- TaNb2VO10 in Pm, no. 6, +2% uniaxial deformation along [010]: PBEsol atomic volume 13.5 Å^3/atom
- Ge3N4 (germanium(IV) nitride) in I-43d, no. 220: rev-vdW-DF2 calculated energy band gap 1.61 eV
- TiSnS3Se in P3m1, no. 156, -1.5% (0001) biaxial strain: PBE+D3(BJ) lattice strain perpendicular to the (0001) planes 0.991 %
- Y6ScInN8 in C2/m, +3% uniaxial strain along [100]: PBEsol directionally averaged hole effective mass (harmonic mean) 0.516 m_0, strain energy Es 11.29 meV/atom, uniaxial stress (+ tensile, − compressive) 9.002 GPa
- AgAuS in Cmcm, no. 63, +1.5% (001) biaxial strain: PBE0@PBE calculated energy band gap 1.94 eV
- HgZnS2 in P3m1: GW (G0W0@PBE) calculated lowest direct band-gap energy E_dir 1.088 eV
- K4ZnP2 in R-3m, no. 166, +1% (0001) biaxial strain: r²SCAN static dielectric constant 8.0
- La2CoZrO6 in Fm-3m, no. 225: MACE-MPA-0 (machine-learned potential) (remark: not the ground state; without LO-TO splitting) highest Γ-point phonon frequency 702 cm-1
- TiNbN2 in Pmm2, no. 25: LDA (remark: doubtful: it includes the strain energy of another functional's geometry) E_f -1.69 eV atom⁻¹
- HfZrSi2O8 in I-4, -2% uniaxial strain along [001]: PBEsol ⟨ε⊥⟩ 0.506 %
- NaSrTa2O6 in Cmmm, no. 65, -2% (001) biaxial strain: PBEsol D(E) averaged from about 0.2 eV below to about 0.2 eV above EF 0.169 states/eV per atom, strain energy Es 9.118 meV/atom, average in-plane stress (tensile positive) -5.984 GPa
- AgCuAl2 in Pmm2, no. 25: PBEsol atomic volume 14.8 Å^3/atom
- rocksalt copper(II) oxide, at p = 12 GPa: PBEsol density of states at the Fermi energy 0.667 states/eV per atom, average electron speed at the Fermi level 4.981 10⁵ m/s
- Ru2PtNi in Cmmm, on the lattice of Fe2PtNi: LDA D(E) averaged from about 0.2 eV below to about 0.2 eV above EF 1.408 states/eV per atom, average electron speed at the Fermi level 3.730 10⁵ m/s, maximum site-projected spin moment 0.000 μ_B
- Sb8Se6Te5S, atomically thin sheet, +3% equibiaxial in-plane strain: PET-MAD-S 1.6 (machine-learned potential) strain energy Es 6.038 meV/atom, mean in-plane 2D stress (positive = tensile) 1.270 N/m
- La2NiSiS6 in P4/mmm, no. 123, at p = 10 GPa: LDA D(E) averaged from about 0.2 eV below to about 0.2 eV above EF 0.334 states/eV per atom